Calculated properties

amorphous In-Ga-Zn-O (In:Ga:Zn = 1:1:2), 14 O atoms (those within 4 Å of the defect) at an O vacancy holding one H (charge -1; as H on metal; the missing O was bonded to 2 Ga and 1 Zn; nearest metals Ga at 1.5 Å, Ga at 1.7 Å, Zn at 2.1 Å, Zn at 3.2 Å and Zn at 3.4 Å)
functional: r²SCAN
remark: not checked against measurements; a learned potential made the glass; metals trap two of the electrons, and in HSE06 such forms are almost never as stable as charge +1; without the cell's charged background, about 0.2 eV higher per unit of positive charge
mean initial-state O 1s binding-energy shift (relative to the same atoms without the defect): -0.18 eV

Au adatom on freestanding 1H-MoS₂ (monolayer, ε = 4% biaxial tension) with one S vacancy on each side, nearest to each other, at its adsorption site
functional: r2SCAN+rVV10
remark: this method missed its lab check
distance from the sheet's mid-plane: 1.95 Å

sphalerite zinc telluride, bismuth atom occupying a zinc lattice site
functional: DD-RSH-CAM
remark: a further charge may be stable
highest stable charge: 1 e

In-Ga-O in the amorphous phase (In:Ga at. ratio 1:2), O atom (bonded to 2 In and 1 Ga; 2.56 Å from the defect) at interstitial H (charge +1; as a hydroxyl; nearest metals Ga at 2.4 Å, In at 2.6 Å, In at 2.7 Å, In at 3.0 Å and Ga at 3.1 Å)
functional: HSE06 on r2SCAN geometries
remark: such values missed their lab check; a learned potential made the glass
quadrupole coupling C_Q of ¹⁷O: 5.89 MHz

MoN (molybdenum mononitride) in Pnma, No. 62, V_N–Ar complex, 6 Mo and 8 N around the argon atom
functional: r2SCAN+rVV10 on rescaled r2SCAN geometries
remark: not checked against measurements; the small cell strains the interstitial, raising its energy
binding energy of interstitial Ar to the vacancy (positive if they attract, without zero-point energy): 4.22 eV
binding energy of interstitial Ar to the vacancy (positive if they attract, with zero-point energy from r2SCAN): 4.21 eV

interstitial Zr in amorphous Ti₄₂Si₈N₅₀, relaxation started from the biggest holes in the network, averaged over sites
functional: r²SCAN
remark: this method missed its lab check; a learned potential made the glass; other atoms move most in some hops; single hops understate the barrier to diffusion
barrier of the easiest single hop: 1.85 eV
solution energy at the easiest hop's saddle (against bulk Zr): 0.23 eV

H/Ru(0001) (1 ML, fcc hollow), C atom (in a molecule with no bond to the surface; bonded to 3 H and C; one of 2 alike) of intact adsorbed SiMe3(NEt2), adsorbate coverage of 0.99 per nm²
functional: PBEsol ΔSCF on r2SCAN+rVV10 geometries
remark: not checked against measurements; at best metastable, as a reacted form is lower
core-level C 1s binding-energy shift (relative to C bonded to 3 H and C in gaseous SiMe3(NEt2), after adding the adsorbate-free surface's work function): -1.07 eV

the gas-phase dissociative electron attachment e⁻ + As(SMe)3 → As(SMe)2⁻ + SMe
functional: ωB97M-V//ωB97X-D3(BJ)
remark: not checked against measurements
thermochemical threshold energy at 0 K: 0.67 eV

α-alumina in R3̄c, No. 167, complex formed by a carbon atom occupying an oxygen lattice site and a lanthanum atom occupying an aluminum lattice site, charge -1, spin 1/2, about C1 symmetry, nucleus: C with 3 Al at 1.89 to 1.96 Å and 1 La at 2.32 Å, part of the defect and with the most spin
functional: HSE
isotropic ¹³C hyperfine coupling a: 41.2 MHz
axial ¹³C hyperfine coupling b (A∥ = a + 2b): 65.1 MHz
net spin on the atom (in its Voronoi cell): 0.739 electrons
net s spin on the atom (in its PAW sphere): 0.018 electrons
net p spin on the atom (in its PAW sphere): 0.365 electrons

the aqueous cleavage of the V-O bond of VO(OH)2-OVO(OH)2 (a cluster model of V2O5) by water, 3 further explicit waters, in pure water, hydrolysis
functional: PBE0-D3(BJ)/SMD//B3LYP-D4
remark: this method missed its lab check; the change with temperature is unreliable; the metal has fewer neighbors than in many solids, so may react far more easily than its film; the metal may hold too few waters; ωB97M-V's barriers on metals are below measured ones; forms with a further bridge, which can be much lower, were left out
log10 of the Eyring rate per bond in s⁻¹ (80 °C, in pure water): 2.9
log10 of the Eyring rate per bond in s⁻¹ (160 °C, in pure water): 2.9

N at a subsurface interstitial site of the Si-terminated C49-TiSi₂(021) surface, axes a < c < b, the most weakly bound atom of an adsorbed layer of 4.9 N atoms/nm² (4 per cell), with the others left on the surface, most stable site 2.37 to 4.73 Å deep
functional: rev-vdW-DF2
remark: the real surface would probably be partly covered by its own adatoms
largest displacement of a host atom (in the cell, from all its N atoms together): 0.41 Å
strain energy of the host lattice (in the cell, from all its N atoms together): 1.73 eV

fully strained Si₀.₅Ge₀.₅ epilayer on (001)-oriented silicon, Si atom (bonded to 4 Si at 2.34 to 2.35 Å; 2.6 Å from the defect's centre; 7.5 Å into the Si from the interface) at interstitial H (charge -1; 7.3 Å into the Si from the interface) in a stack
functional: HSE06 ΔSCF
remark: atoms' shifts narrowly missed their lab check; one small model of the interface; the frozen core made Si's shifts 12% too large in test molecules; includes this model's interface dipole
core-level Si 2p binding-energy shift (relative to the mean line inside the Si0.5Ge0.5 without the defect): -0.51 eV

interstitial H in amorphous In-Ti oxide (In:Ti = 5:1)
functional: r²SCAN
remark: a learned potential made the glass; not checked against measurements; only 6 of 18 sites gave a value
standard deviation over sites of the lowest single-hop barrier (charge -1, from H on metal to a hydroxyl): 0.34 eV

α-cristobalite SiO2(101) with 4.9 single silanols per nm², band of the torsion of OH bonded to Si (mixed with the bend of SeH bonded to Hf; one mode per cell) at the reacting site after the step O-HfCl3* + H2Se → O-HfCl2(SeH)* + HCl (earlier: HfCl4 binds at O-H and loses Cl as HCl), 1.6 nm² cell
functional: GGA-PBEsol
remark: such values missed their lab check in r2SCAN+rVV10; the product may have lower forms; less sure, as it couples to atoms that were held
harmonic wavenumber: 591 cm-1

MoH2Cp2 adsorbed on Si-terminated tetragonal MoSi2(112) precovered with 6.1 Cl per nm², 1.65 nm² of surface per periodic cell
functional: rev-vdW-DF2
remark: this method missed its lab check on clean surfaces; the surface itself rearranges; includes a transfer of charge that depends on the cell, and is probably overstated; the search may have missed a lower arrangement of the layer; may include a further rebuilding of the surface
adsorption energy (negative if bound): -0.90 eV

Al₃Ni₂ in P3̄m1, No. 164, vacancy-mediated copper diffusion, substitutional on the Al site, paired with V_Al
functional: PBEsol on r2SCAN geometries
remark: the same calculation in r2SCAN missed its lab check
activation energy of diffusion at a fixed vacancy concentration: 1.01 eV